First-principles data

Crystal & Space group & System & Method & Range of the isomer shifts of ⁵⁷Fe's sites [mm/s] & Quadrupole splitting of ⁵⁷Fe [mm/s] \\
\hline
Ca2FePdO6 & P21/c & element: Fe & r²SCAN & 0.00 & 0.18 \\